Calculated properties

Formula, System, Functional, Remark, Lower limit of log10(uptake rate on Si₃N₄ / uptake rate on SiO₂) at 350 °C, Upper bound on log10(r_Si₃N₄/r_SiO₂) at 350 °C
"surface pair a-Si₃N₄ (NH₂ at 4.3 nm⁻², NH at 4.3 nm⁻²) versus a-SiO₂ (OH at 4.1 nm⁻²)", "initial uptake of dicarbonyl(cyclopentadienyl)(ethyl)ruthenium with no inhibitor, precursor at 10 Pa", transition-state theory on r2SCAN+rVV10 (no better than guessing on published processes), "this method missed its lab check on sticking probabilities; first steps on ideal surfaces, not a film's selectivity; one patch of a glass that a learned potential made; the limits are for a further step that takes 1 s or no time; the slab has a lower form; this approach missed its lab check on selectivity; uptake on SiO2 is rough", -6.5, -4.2